Computed values

Formula & Space group & Case & Theory & Result \\
\hline
ordered PbS₀.₂₅Se₀.₇₅ & P4/mmm, no. 123 & neutral selenium monovacancy (site 1 of 2), 32-atom cell, chemical potentials of the pure elements & MACE-MPA-0 (machine-learned potential) & defect formation energy 2.08 eV \\
La₃PdAl₃Si₂ (lanthanum palladium aluminum silicide) & P31m, no. 157 & - & OFR2 & electronic density of states near the Fermi level (within about 0.4 eV) 0.477 states/eV per atom \\
Ti4Mo & P-1 & neutral Ti-on-Mo antisite, 30-atom cell & HSEsol & electronic density of states near the Fermi level (within about 0.4 eV) 0.858 states/eV per atom \\
CaFePC & P4/nmm & - & DFT-r2SCAN & magnetic moment 0.31 μB per atom \\